First-principles data

formula, symmetry, functional, remark, energy difference ΔE with respect to the zincblende phase [meV atom⁻¹]
hexagonal boron monophosphide, "P6₃/mmc, #194", DFT (r2SCAN), doubtful: it includes the strain energy of another functional's geometry, 1360
rock-salt ZnO, Fm-3m, r2SCAN+D3(BJ), -, 84.89
tetragonal zinc monoselenide, "P4/nmm, #129", DFT (LDA), doubtful: it includes the strain energy of another functional's geometry, 177.2
WZ aluminium arsenide, -, DFT-PBE, doubtful: it includes the strain energy of another functional's geometry, 5.66
wurtzite gallium monophosphide, -, DFT-PBEsol, -, 8.76
rock-salt gallium monoarsenide, "Fm3̄m, #225", DFT-PBE, doubtful: it includes the strain energy of another functional's geometry, 329.8